With ωB97M-V/SMD//B3LYP-D4, we obtain for the second transition state in the aqueous oxidation of the Ge-Te bond of GeH2(OH)-TeGeH3 (a cluster model of GeTe) by Br2 (3 further explicit waters, etchant at 1 mol/L, multistep oxidation; at this point: Ge-O forms, Ge-Te breaks and Br-Br breaks) (remark: the vibrations don't confirm a saddle) a Wiberg bond index of the Ge–Te bond to the leaving group of 0.81, an IAO partial charge of the central Ge of 0.83 e and an IAO partial charge of the leaving tellurium atom of 0.49 e.